1. Hf2Ir5Pt (space group Pbam), neutral Ir vacancy (site 1 of 3), 32-atom cell, from the pure elements: MS-PBEl (remark: doubtful: it includes the strain energy of another functional's geometry) formation enthalpy 3.14 eV
2. ZrSn3S7Se (space group P3m1), point defect Va_Sn^0 (site 2 of 3), 36-atom supercell, referenced to the pure elements: PET-MAD-S 1.6+D3(BJ) (machine-learned potential) formation enthalpy 6.24 eV
3. SrRhGe2Si (space group I4mm), point defect Si_Ge^0, 25-atom supercell, referenced to the pure elements: r²SCAN+D3(BJ) (remark: doubtful: it includes the strain energy of another functional's geometry) formation enthalpy 0.00 eV
4. SrLaY2Co (space group P4/mmm), point defect Va_Sr^0, 30-atom supercell, referenced to the pure elements: MACE-MPA-0 (machine-learned potential) formation enthalpy 1.10 eV